DFT results

Ga₄Cu₇Au₃ in P1̄, neutral Au-on-Ga antisite (next to 4 Au and 6 Cu), calculated in a cell of 28 atoms; hybrid DFT (HSE06); N(E) within ~0.4 eV of EF 0.237 states/eV per atom
GaZn₂Hf₂ in P4/mbm; AM05; N(E) within ~0.4 eV of EF 0.457 states/eV per atom
Al₃Zn₄AuSr₂ in P4̄m2, neutral vacancy on the Al sublattice (4-fold site), calculated in a cell of 40 atoms; DFT (r2SCAN); N(E) within ~0.4 eV of EF 0.424 states/eV per atom
Al₇Ti in P2/m, Ta-on-Ti substitution, 1-in-4 replacement; r²SCAN+SOC; N(E) within ~0.4 eV of EF 0.437 states/eV per atom